Simulation summary

When HgGeI2 in R3m, no. 160 is calculated with r2SCAN+rVV10, the Hg 5d PDOS per atom integrated over occupied states is 10, the DOS-weighted average of E − E_VBM over occupied Hg 5d states is -4.79 eV, the Ge 4s PDOS per atom integrated over occupied states is 2.0, the DOS-weighted average of E − E_VBM over occupied Ge 4s states is -6.86 eV, the Ge 4p PDOS per atom integrated over occupied states is 1.9 and the I 5p PDOS per atom integrated over occupied states is 5.1.
We ran r2SCAN+rVV10 on Ba2CaSe3 in P-3m1, no. 164 and found that its stiffness matrix element C11 is 74.1 GPa, its stiffness matrix element C12 is 24.6 GPa, its stiffness matrix element C13 is 31.8 GPa, its stiffness matrix element C33 is 72.4 GPa, its stiffness matrix element C44 is 35.3 GPa and its stiffness matrix element C14 is 10.5 GPa.
When LiMgPd4Sn2 in R-3m is calculated with r²SCAN, the spectral width of the hyperbolic regime is 0.00 eV and the interband ε_2 averaged over 800–2500 nm is 4.8.
We ran r²SCAN on KHg2F7 in Cmmm and found that its net μ_spin (SOC) is 0.99 μB per formula unit.
We ran r2SCAN+rVV10 on C12H8CuN2O4 in C2/c and found that its ⟨V_Bader⟩(N) is 12.2 Å³, its ⟨V_Bader⟩(H) is 5.7 Å³, its ⟨V_Bader⟩(Cu) is 11.2 Å³, its ⟨V_Bader⟩(C) is 9.0 Å³ and its ⟨V_Bader⟩(O) is 16.4 Å³.
When CoO2 in C2/m, no. 12 is calculated with r2SCAN+U+rVV10, the effective mass of electrons along the crystallographic b axis is 2.2 m_0 and the electron effective mass along a is 4.0 m_0.
We ran r2SCAN+rVV10 on C26H22CuN8O12 in P-1, no. 2 and found that its on-site magnetic moment m_Cu is 0.67 μ_B.
When double perovskite Sr2YbIrO6 is calculated with r²SCAN, the on-site magnetic moment m_Yb is 0.85 μ_B and the on-site magnetic moment m_Ir is 0.89 μ_B.
When La3AgSnSe7 in P63 is calculated with r2SCAN+rVV10, the shear modulus of elasticity is 27.8 GPa, the Young's modulus E is 71.5 GPa, the Poisson's ratio σ is 0.29, the density ρ is 6.24 g/cm³, the bulk modulus is 55.5 GPa and the universal elastic anisotropy (A_U) is 0.15. In the lab, La3AgSnSe7 (P63) shows a density of 6.29 g/cm³ (hexagonal, single crystal, X-ray density).
We ran r²SCAN on Mg2PdZn2 in C2/c, no. 15 and found that its CIELAB lightness is 86, its colour parameter a* is 4, its CIELAB b* is 2 and its CIELAB chroma C* is 4.
We ran r²SCAN on CoNi4Zn5 in P4/mmm and found that its stiffness matrix element C11 is 252 GPa, its stiffness matrix element C12 is 89.3 GPa, its stiffness matrix element C13 is 150 GPa, its stiffness matrix element C33 is 191 GPa, its stiffness matrix element C44 is 122 GPa and its stiffness matrix element C66 is 73.0 GPa.
When Ca2NiAs2 in C2/m, no. 12 is calculated with r²SCAN, the EFG V_zz (Ni) is -2.22 ×10²¹ V/m², the nickel electric field gradient (EFG) asymmetry parameter is 0.26, the magnitude of the Ni quadrupole coupling constant is 8.71 MHz and the highest zero-field quadrupole resonance frequency of the Ni nuclei is 4.40 MHz.
When Hf2ZrNiPt2Al3 in Amm2 is calculated with r²SCAN, the Im ε_inter at ħω = 3 eV is 14 and the Im ε_inter at ħω = 5 eV is 10.
When PtBi3 in Im-3, no. 204 is calculated with r2SCAN+rVV10, the unscreened Drude plasma frequency ħω_p is 3.61 eV, the lowest plasmon excitation energy is 13.14 eV, the plasmonic quality factor −ε_1/ε_2 at 633 nm is 0.37, the opaque-surface solar absorptance α_sol is 37 %, the daylight transmission at 10 nm thickness is 21 % and the interband ε_2 averaged over 800–2500 nm is 39.
When Cs3La3HfS8 in R-3m, no. 166 is calculated with HSE06, the theoretical smallest direct gap is 2.95 eV, the theoretical fundamental gap including spin–orbit effects is 2.90 eV and the theoretical spin-orbit-corrected direct band-gap energy is 2.90 eV.
We ran r²SCAN on Sc3Hf in Imm2, no. 44 and found that its DOS at the Fermi level (SOC included) is 0.97 per eV per atom and its cohesive energy with SOC is 4.48 eV/atom.